Calculated properties

Compound, Symmetry, Method, Result
Au3Al, Immm, DFT (r2SCAN), intensity reflection coefficient at 450 nm 57 %; intensity reflection coefficient at 550 nm 65 %; intensity reflection coefficient at 633 nm 69 %; intensity reflection coefficient at 650 nm 70 %
Pd2ZnIn4, R-3m, DFT (r2SCAN), V_zz at the Pd nucleus -3.05 ×10²¹ V/m²; electric field gradient asymmetry η at the palladium nucleus 0.00; magnitude of e²qQ/h at the Pd site 48.6 MHz; maximum palladium nuclear quadrupole resonance (NQR) frequency 14.6 MHz; V_zz at the Zn nucleus -7.88 ×10²¹ V/m²; electric field gradient asymmetry η at the zinc nucleus 0.00
SrRh6Si4, P-6m2, DFT (r2SCAN), interband part of Im ε(ω) at a photon energy of 0.5 eV 30; interband part of Im ε(ω) at a photon energy of 0.75 eV 33; interband part of Im ε(ω) at a photon energy of 1 eV 35; interband part of Im ε(ω) at a photon energy of 1.25 eV 27; interband part of Im ε(ω) at a photon energy of 1.5 eV 25; interband part of Im ε(ω) at a photon energy of 2 eV 23
Li2Al(CO3)(PO4), P2_1/m, DFT (r2SCAN), formation energy from the elements -2.4 eV per atom
C3H8BrNPd, P21/c, r²SCAN+rVV10, V_zz at the N nucleus -4.39 ×10²¹ V/m²; electric field gradient asymmetry η at the nitrogen nucleus 0.03; magnitude of e²qQ/h at the N site 2.17 MHz; maximum nitrogen nuclear quadrupole resonance (NQR) frequency 1.64 MHz; V_zz at the Br nucleus 22.8 ×10²¹ V/m²; electric field gradient asymmetry η at the bromine nucleus 0.15
CsSi, P-43n, DFT (r2SCAN), bulk modulus B 13 GPa
Ba3Mg2Zn4, C2/m, DFT (r2SCAN), 400–700 nm absorption cross section per volume of a sphere in water in the small-particle limit 34 μm²/μm³; 700–1350 nm absorption cross section per volume of a sphere in water in the small-particle limit 4.8 μm²/μm³
CaZn2, P6_3/mmc, DFT (r2SCAN), real part of the dielectric function at 633 nm -13; ε_2 at 633 nm 17
MnBPO, Pmc2_1, hybrid DFT (HSE06), calculated lowest direct bandgap 1.09 eV
C13H11BrO5, P-1, r²SCAN+rVV10 shifted to the HSE06 gap, refractive index extrapolated to infinite wavelength 1.79; ion-clamped dielectric constant 3.19; refractive index at 589 nm 1.85; birefringence Δn at long wavelengths 0.463; optical birefringence at 589 nm 0.573; Abbe number V_d 13
Mo3SnN, Pm-3m, DFT (r2SCAN), distance between the nearest molybdenum and nitrogen atoms 2.08 Å; distance between the nearest molybdenum and tin atoms 2.94 Å
MoFe2Ni, I-4m2, DFT (r2SCAN), interband part of Im ε(ω) at a photon energy of 3 eV 32; interband part of Im ε(ω) at a photon energy of 5 eV 8.6
La4ScPd15, P4/mmm, DFT (r2SCAN), cell volume per atom 18 Å³ per atom
Rb2LiAsS4, Fddd, r²SCAN+rVV10, electron effective mass along c 2.5 m_0; a-axis electron effective mass 2.6 m_0; electron effective mass m_e* along the b direction 4.5 m_0
SrSe2, Pnma, r²SCAN+rVV10, electron density-of-states effective mass 0.84 m_0; effective DOS N_c (T = 300 K) 1.9e+19 cm⁻³; energy separation to the next conduction band 0.00 eV; effective mass of a hole (m*_h) 0.49 m_0; valence-band density-of-states effective mass 1.2 m_0; valence band effective density of states N_v at 300 K 3.2e+19 cm⁻³
MnP-type NiSi, Pnma, DFT (r2SCAN), intensity reflection coefficient at 450 nm 46 %; intensity reflection coefficient at 550 nm 51 %; intensity reflection coefficient at 633 nm 49 %; intensity reflection coefficient at 650 nm 49 %
HfTiZn3, Cmcm, DFT (r2SCAN), N_5d(E_F) of Hf in states/(eV·Hf atom) 1.32; N_3d(E_F) of Ti in states/(eV·Ti atom) 1.13; N_3d(E_F) of Zn in states/(eV·Zn atom) 0.021
C22H36CoN6O12, P-1, r²SCAN+rVV10, N 2p electron count per atom (filled states) 3.3; mean energy of the filled nitrogen 2p states measured from the valence band edge -5.74 eV; H 1s electron count per atom (filled states) 0.6; mean energy of the filled hydrogen 1s states measured from the valence band edge -6.25 eV; Co 3d electron count per atom (filled states) 7.2; mean energy of the filled cobalt 3d states measured from the valence band edge -1.76 eV
Cs3Ti2Cl9, P6_3/mmc, r²SCAN+U+rVV10, mean Ti spin magnetic moment including the spin polarization it induces 1 μ_B
Ag3MnCl7, Cm, r²SCAN+U+rVV10, volume magnetization μ_0M 0.13 T; P(E_F) 72 %
LaCuZn2, F-43m, DFT (r2SCAN), interband part of Im ε(ω) at a photon energy of 0.5 eV 50; interband part of Im ε(ω) at a photon energy of 0.75 eV 35; interband part of Im ε(ω) at a photon energy of 1 eV 28; interband part of Im ε(ω) at a photon energy of 1.25 eV 36; interband part of Im ε(ω) at a photon energy of 1.5 eV 43; interband part of Im ε(ω) at a photon energy of 2 eV 20
KSr2SbCl8, P2/m, r²SCAN + SOC, spin splitting of the valence band 0.00 meV; k-linear spin-splitting coefficient of the valence band 0.00 eV Å; SOC-induced conduction-band spin splitting 0.00 meV; SOC-induced spin-splitting parameter α (conduction band) 0.00 eV Å
AgCrO4, P2_1/c, r²SCAN shifted to the HSE06 gap, "b-axis refractive index at 589 nm 2.32; n (λ = 589 nm, E nearly ⊥ ab) 2.64; refractive index for 589 nm light polarised at an angle of 7° to the a-axis 3.31"
In7IrTaO8, F-43m, DFT (r2SCAN), E above hull 58 meV atom⁻¹; cohesive energy per atom 4.87 eV per atom; ρ 7.81 g/cc; energy of formation including the spin-orbit interaction -1.656 eV per atom